Computed values

sX-LDA gives GaAl6As7 (space group R3) a calculated max. energy gap near E_F of 1.709 eV and a calculated energy gap between occupied and unoccupied states of 1.709 eV.
PBEsol predicts that the point defect Sb(Te) (next to 3 Pb and 3 Sn) in MgPb3Sn2Te6 (space group P-1) (sublattice concentration 1/18) has a calculated max. energy gap near E_F of 0.379 eV and a calculated energy gap between occupied and unoccupied states of 0.000 eV.
ωB97X predicts that the point defect Cl(O) (site 6 of 6) in BaV3O8 (space group P21/m) (6.25% Cl-doped) has a calculated max. energy gap near E_F of 7.659 eV, a calculated energy gap between occupied and unoccupied states of 7.659 eV, a net spin magnetization integrated over the cell of 3 μB and a highest spin magnetic moment among all atomic sites of 0.997 μB.
HSE06 predicts that the point defect Pb(In) (site 2 of 2) in In2Al5As5Sb2 (space group Cm) (sublattice concentration 1/6) (remark: doubtful) has a calculated max. energy gap near E_F of 0.390 eV, a net spin magnetization integrated over the cell of 0.500 μB and a highest spin magnetic moment among all atomic sites of 0.098 μB.
B3LYP gives FeGe3 (space group P-1) a calculated max. energy gap near E_F of 0.490 eV and a calculated energy gap between occupied and unoccupied states of 0.490 eV.
HSE06 predicts that the point defect Zn(Hg) in Cd2HgS3 (space group Cc) (sublattice concentration 1/6) has a calculated max. energy gap near E_F of 1.649 eV and a calculated energy gap between occupied and unoccupied states of 1.649 eV.
HSE06 predicts that the point defect V(Li)⁰ in K3LiIrO4 (space group C2/c) (supercell of 36 atoms) has a calculated max. energy gap near E_F of 1.173 eV, a calculated energy gap between occupied and unoccupied states of 0.354 eV, a net spin magnetization integrated over the cell of 11 μB and a highest spin magnetic moment among all atomic sites of 1.448 μB.
r2SCAN+SOC gives the point defect Zn(Al) in In2AlBP4 (space group Amm2) (sublattice concentration 1/4) a calculated max. energy gap near E_F of 0.491 eV and a calculated energy gap between occupied and unoccupied states of 0.000 eV.